Calculated properties

According to r2SCAN+rVV10, the reaction Ga(CH3)3(g) → Ga(CH3)2* + CH3* (dissociative adsorption; Ga(CH3)2 goes to the N atom and CH3 to the Al atom) at two top atoms that face each other across a trough (bare Al and bare N) on bare AlN(10-10) surface (1.23 nm² cell) (remark: this method missed its lab check on barriers; a higher saddle may lie on the way; the saddle covers only a later part of the step; the saddle may be that of another motion) has an activation barrier (from the start of the path) of 0.06 eV and a transition-state energy (relative to the separated reactants) of -2.04 eV.
At the HSE06-D3(BJ)//r2SCAN+rVV10 with a CCSD(T) cluster correction level, the reaction (O)2Si(OEt)2* + H2O → (O)2Si(OH)(OEt)* + EtOH (co-reactant's ligand exchange; following O-H* + Si(OEt)4 → O-Si(OEt)3* + EtOH and then O-H* + O-Si(OEt)3* → (O)2Si(OEt)2* + EtOH; the grafted Si is bonded to two O of the surface) on SiO2 (amorphous, OH coverage 4.1 nm⁻²) (1.45 nm² cell) (remark: r2SCAN+rVV10 missed its lab check on barriers; one patch of a glass that a learned potential made) shows an activation barrier (from the adsorbed state) of 1.45 eV, a transition-state energy (relative to the separated reactants) of 0.98 eV and a reverse barrier (from the adsorbed products) of 1.37 eV.